[r2SCAN + Landauer transport] Σ13 (510)[001] symmetric tilt grain boundary in rock-salt TiN (remark: this method missed its lab check on pure metals' clean boundaries; may not be converged): specific resistance = 2.01 fΩ m², mean electron reflection probability = 69.9 %, Landauer conductance per area = 0.3472 ×10¹⁵ S/m²
[PBE0-D3(BJ)] gas-phase reaction Sn(OiPr)4 + NH3 → Sn(NH2)(OiPr)3 + iPrOH (remark: not checked against measurements): reaction enthalpy at 298 K = 29.1 kJ/mol, reaction entropy at 298 K and 1 bar = 72 J/(mol K)
[optB88-vdW//rev-vdW-DF2] reaction Ta(N(CH3)2)4(NH)* → Ta(N(CH3)2)3(NH)* + N(CH3)2* on N-terminated ε-TaN(10-11) (remark: this method puts whole depositions too far uphill): reaction energy (each species adsorbed separately) = -2.14 eV
[DD-RSH-CAM] rutile TiO2, Ca substitutional on Ti (Ca_Ti): transition level above valence band (0/-1) = 0.43 eV, transition level below conduction band (0/-1) = 3.65 eV, transition level above valence band (-1/-2) = 0.89 eV, transition level below conduction band (-1/-2) = 3.19 eV
[RPBE ΔSCF on r2SCAN+rVV10 geometries] (0001) face of ruthenium with 25% of its hcp hollows filled by oxygen in a 2×2 superstructure, surface Ru atom (bonded to H and 9 Ru; 1.2 Å below the adsorbate-free surface's top heavy atom) beside intact adsorbed C2H6, adsorbate coverage of 0.99 per nm²: core-level Ru 3d5/2 binding energy (from the Fermi level, calibrated to one measured line) = 279.58 eV, core-level Ru 3d5/2 binding-energy shift (relative to the substrate's own line) = -0.41 eV
[r2SCAN-D4//ωB97X-D3(BJ)] gas-phase EI fragmentation pathway W(C2H4)(CO)4 + e⁻ → [W(CO)4]⁺ + C2H4 + 2e⁻ (remark: not checked against measurements): thermochemical threshold energy at 0 K = 10.16 eV
[r²SCAN] tetragonal GeO2, Ga–H defect pair (Ga_Ge–H_i), charge 0, C1 symmetry, local vibrational mode: the 2nd highest of 3, a bend or wag of H across its bond to O: share of the mode's kinetic energy (on the defect's H) = 0.96, share of the mode's kinetic energy (on an O 0.98 Å from the defect's H) = 0.03, angle of the motion from the c axis (for the defect's H) = 82 degrees
[LAK + Boltzmann transport with a constant mean free path] SrAg2Ge2 (I4/mmm, no. 139), r2SCAN-optimized geometry (remark: not checked against measurements): transverse orbital magnetoresistance Δρ/ρ (averaged over three axes, with field times mean free path at 100 T nm) = 0.61 %, transverse orbital magnetoresistance Δρ/ρ (averaged over three axes, with field times mean free path at 1000 T nm) = 22 %, longitudinal orbital magnetoresistance Δρ/ρ (averaged over three axes, with field times mean free path at 100 T nm) = 0.27 %, longitudinal orbital magnetoresistance Δρ/ρ (averaged over three axes, with field times mean free path at 1000 T nm) = 11 %
[rev-vdW-DF2//r2SCAN+rVV10] amorphous HfO2 with 2.5 oxygen atoms per nm² of its clean surface exchanged for fluorine at 2 F per O, reaction O(surface) + 2 HF(g) → 2 F(surface) + H2O(g), periodic surface cell, 1.20 nm² in area (remark: not checked against measurements; a rebuilt layer, which a real surface needn't reach; one patch of a glass that a learned potential made): mean reaction energy (from zero up to this coverage) = -2.23 eV, mean reaction energy (from 0.8 per nm² up to this coverage) = -1.95 eV
[r²SCAN] non-crystalline Ga-Zn oxide of metal composition Ga:Zn = 5:1, Ga atom (bonded to 4 O; 3.76 Å from the defect) at an O vacancy holding one H (charge -1; as H on metal; the missing O was bonded to 3 Ga; nearest metals Ga at 1.6 Å, Ga at 1.8 Å, Ga at 2.1 Å, Ga at 3.4 Å and Ga at 3.4 Å) (remark: such values missed their lab check; a learned potential made the glass; metals trap two of the electrons, and in HSE06 such forms are almost never as stable as charge +1): quadrupole coupling C_Q of ⁷¹Ga = 21.4 MHz, field-gradient asymmetry η = 0.64
[B3LYP-D4/C-PCM] first intermediate in the cleavage of the Si–O bond of the SiO2 cluster model SiF3-OSi(OH)F2 by H3PO4 in aqueous solution, 3 further explicit waters, etchant at 1 mol/L, associative path; at this point: adduct: Si-O distance (bond to the leaving group) = 1.655 Å
[r2SCAN+rVV10] Q³ α-cristobalite SiO2(101) surface (4.9 SiOH nm⁻²), gain peak (mostly the antisymmetric deformation of CH3 bonded to N) in the infrared difference spectrum (after less before, reacting groups only, field normal to the surface, 20 cm-1 line width) of the step O-H* + Hf(NEtMe)4 → O-Hf(NEtMe)3* + HNEtMe, computational cell 1.6 nm² in area (remark: such values missed their lab check in r2SCAN+rVV10; the product may have lower forms): harmonic wavenumber = 1483 cm-1
[r²SCAN] Gd-doped wurtzite GaN with Gd on 8.33% of cation sites, zero stress, single Ga44Gd4N48 SQS, homogeneous polarization switching via the nonpolar h-BN-like phase: spontaneous polarization (half the charge switched along c) = 126.6 μC/cm²
[B2GP-PLYP-D3(BJ)//ωB97X-D3(BJ)] gas-phase EI fragmentation pathway HfH3(SH) + e⁻ → HfH2(SH) + H⁺ + 2e⁻ (remark: not checked against measurements): thermochemical threshold energy at 0 K = 16.86 eV
[a collision-limit estimate on ωB97M-V//PBE0-D3(BJ)] gas-phase reaction TaCl2(OiPr)3 → TaCl(OiPr)3 + Cl (remark: not checked against measurements): log10 of an upper bound on the high-pressure rate constant in s⁻¹ (200 °C) = -30.5, log10 of an upper bound on the high-pressure rate constant in s⁻¹ (300 °C) = -22.1, log10 of an upper bound on the high-pressure rate constant in s⁻¹ (400 °C) = -16.3
[ωB97M-V//ωB97X-D3(BJ)] gaseous ZnCl(OPh), name: chloro(phenoxo)zinc: C 2p share of the orbital emptied by vertical ionization = 74 %, O 2p share of the orbital emptied by vertical ionization = 22 %, root-mean-square radius of the orbital emptied by vertical ionization = 2.0 Å